{"compound": "TiVO₄", "space_group": "No. 30", "method": "r²SCAN", "volume [Å³ per atom]": 10}